{"formula": "an isolated pair of neutral H and Ca atoms", "case": "lowest electronic state found, relative to the separate atoms", "xc": "scalar-relativistic PBE0", "remark": "not checked against measurements", "pair potential V(r) at r = 0.25 Å [eV]": 351.3, "pair potential V(r) at r = 0.3 Å [eV]": 247.7, "pair potential V(r) at r = 0.35 Å [eV]": 178.4, "pair potential V(r) at r = 0.4 Å [eV]": 130.2, "pair potential V(r) at r = 0.45 Å [eV]": 96.30, "pair potential V(r) at r = 0.5 Å [eV]": 72.18}
{"formula": "the aqueous cleavage of the Si-N bond of Si(NHSiH3)F2-NHSiH3 (a cluster model of silicon nitride) by acid hydrolysis with H3O⁺", "case": "3 further explicit waters, etchant at 1 mol/L, associative path", "xc": "ωB97M-V/C-PCM//B3LYP-D4", "remark": "this method missed its lab check; the change with temperature is unreliable; ωB97M-V's Si-N barriers are far below those from measured etch rates", "log10 of the pseudo-first-order Eyring rate constant per bond in s⁻¹ at 80 °C and 1 mol/L etchant": 3.5, "log10 of the pseudo-first-order Eyring rate constant per bond in s⁻¹ at 160 °C and 1 mol/L etchant": 3.6}
{"formula": "bare TiN(100)", "case": "reaction [C2F3O2]* + Ru(EtCp)2 → EtCp* + [C2F3O2]Ru(EtCp)* (Ru(EtCp)2 = bis(ethylcyclopentadienyl)ruthenium) at a full inhibitor layer of CF3COOH (bound by CF3COOH → C2O2F3* + ½ H2; 5.6 per nm²), less one molecule per cell,, 1.78 nm² cell, gas at 10 Pa", "xc": "transition-state theory on optB88-vdW//r²SCAN+rVV10", "remark": "not checked against measurements; a lower path may exist; from a constrained structure, not a true saddle; with estimated vibrations", "k_B T² d ln k/dT for the reaction from the adsorbed state at 250 °C [eV]": 5.10, "log10[k(250 °C)/s⁻¹] for the adsorbed precursor state reacting": -35.6, "log10 of the reactive sticking probability at 250 °C": -46.3}
{"formula": "fcc-Cu(111)/melt-quenched-Ta₃SiN₂/fcc-Cu(111) stack with a barrier of about 10 Å", "case": "lowest-energy of 3 small structures, listed bottom→top, close-packed directions aligned, lower and upper leads twinned", "xc": "PBEsol + Landauer transport", "remark": "the same calculation in r2SCAN missed its lab check on sharp joins of pure metals; a learned potential made the glass", "RA [fΩ m²]": 2.48, "R̄ [%]": 73.4, "conductance per area from the Landauer formula [×10¹⁵ S/m²]": 0.2962}
{"formula": "gas-phase reaction CoO → Co + O", "xc": "a collision-limit estimate on ωB97M-V//PBE0-D3(BJ) with Lindemann falloff", "remark": "not checked against measurements; unsure, as CCSD(T) disagrees", "log10 of the upper-bound rate coefficient in s⁻¹ (300 °C, 100 Pa N₂ buffer gas)": -24.2}
{"formula": "anatase titanium dioxide", "case": "C on the O site", "xc": "r²SCAN with HSE06 band edges", "remark": "a charge may not be stable; an unsure finite-size correction; the host's gap is unsure", "ε(+4/+6) − E_v [eV]": 2.91, "E_c − ε(+4/+6) [eV]": 0.72}
{"formula": "amorphous InGaZnO4 of low density (5.53 g/cm³)", "case": "O atom (bonded to 2 In and 1 Zn; to 3 In without the defect; 1.62 Å from the defect) at an O vacancy (charge +2; the missing O was bonded to 1 In, 1 Ga and 1 Zn; nearest metals Zn at 2.4 Å, In at 2.5 Å, Ga at 2.7 Å, Zn at 3.0 Å and In at 3.2 Å)", "xc": "LAK on r²SCAN geometries", "remark": "such values missed their lab check; a learned potential made the glass", "¹⁷O C_Q [MHz]": -5.15}
{"formula": "dissociation of cyclo[CCHCHCHCHCH]* into cyclo[CCCHCHCHCH]* and H* on the Si-terminated (112) surface of tetragonal WSi₂", "xc": "r²SCAN+rVV10//rev-vdW-DF2", "remark": "not checked against measurements", "reaction energy relative to isolated adsorbed species, without coadsorbate interactions [eV]": 0.09}
{"formula": "monolayer H-MoTe2 on a polar monolayer of α-In2Se3-type Ga2S3", "case": "1×1 on 1×1 cells, the polar layer strained to fit, the polar layer's dipole towards H-MoTe2, which lies on its fourfold side", "xc": "optB86b-vdW", "remark": "not checked against measurements", "E_v vs. top-surface vacuum level [eV]": -5.049, "CBM energy referenced to the top-surface vacuum level [eV]": -3.882}
{"formula": "elementary step cyclo[CH(O)CHCHCHCHCH]* → cyclo[CCHCH(O)CHCHCH]* + H* on the Ir(111) surface", "xc": "r²SCAN+rVV10//rev-vdW-DF2", "remark": "not checked against measurements", "reaction energy relative to isolated adsorbed species, without coadsorbate interactions [eV]": 0.50}
{"formula": "NH₂/NH-terminated amorphous Si₃N₄ (4.3 NH₂/nm², 4.3 NH/nm²)", "case": "methanesulfonic acid adsorbed, 1.16 nm² periodic slab model", "xc": "transition-state theory on optB88-vdW//r²SCAN+rVV10", "remark": "not checked against measurements; one patch of a glass that a learned potential made; the slab has a lower form", "activation energy for molecular desorption from the Arrhenius equation at 250 °C [eV]": 1.05, "decadic logarithm of the molecular desorption rate constant in s⁻¹ at 150 °C": 5.0, "decadic logarithm of the molecular desorption rate constant in s⁻¹ at 250 °C": 7.4, "decadic logarithm of the molecular desorption rate constant in s⁻¹ at 350 °C": 9.0, "decadic logarithm of the molecular desorption rate constant in s⁻¹ at 450 °C": 10.1}
{"formula": "the aqueous oxidation of the Si-Si bond of SiH(SiH3)F-SiH3 (a cluster model of silicon) by H2O2", "case": "3 further explicit waters, etchant at 1 mol/L, multistep oxidation", "xc": "LC-ωPBE-D3(BJ)/SMD//B3LYP-D4", "remark": "this method missed its lab check; the change with temperature is unreliable", "log10 of the pseudo-first-order Eyring rate constant per bond in s⁻¹ at 80 °C and 1 mol/L etchant": -1.8}
{"formula": "monoclinic hafnium oxide", "sg": "#14", "case": "Mn on the Hf site, charge -2, spin 5/2, about C1 symmetry, nucleus: O with 3 Hf at 2.10 to 2.19 Å and 1 Mn at 2.22 Å, 2.22 Å from the atom with the most spin, mean of 2 alike", "xc": "PBEsol on HSE06 geometries", "a_iso(¹⁷O) [MHz]": -6.61, "A_dip(¹⁷O) (A∥ = A_iso + 2A_dip) [MHz]": -0.96, "¹⁷O C_Q [MHz]": -0.69, "Voronoi atomic spin population ρ [electrons]": 0.046}
{"formula": "gaseous Al2(C4H10NO)2(Me)4 in the saturated vapor over solid Al2(C4H10NO)2(Me)4 (C4H10NO has SMILES CNCCC[O-])", "case": "molecular solid crystallizing in P21/c, primitive cell containing 2 formula units", "xc": "PBE0-D4//rev-vdW-DF2", "remark": "the same calculation in rev-vdW-DF2 missed its lab check on differences between like compounds; melting and decomposition are ignored; this method overstates metal-organics' vapor pressures, on average over tenfold", "gas-phase mole fraction at the 1 Torr saturation temperature": 0.64}
{"formula": "Ru on Mo's site in free-standing monolayer 2H-MoS2", "xc": "rev-vdW-DF2", "remark": "such values missed their lab check", "ε(-1/0) − E_v [eV]": 1.83, "E_c − ε(-1/0) [eV]": -0.11, "Fermi-level position of the 0/-1 charge-state transition, with the vacuum level as zero [eV]": -4.33}
{"formula": "CN(ads) on RhAl(110), mixed Al–Rh termination", "case": "periodic surface cell of 1.01 square nanometres", "xc": "optB88-vdW//rev-vdW-DF2", "remark": "not checked against measurements; at best metastable in rev-vdW-DF2; lies above a mixture of thinner and denser layers in rev-vdW-DF2; may be far too high, as forms that rebuild the surface were set aside", "ΔE_f per adsorbate at θ = 12.9 nm⁻² (ref. CH₄(g), NH₃(g), H₂(g)) [eV]": 3.37}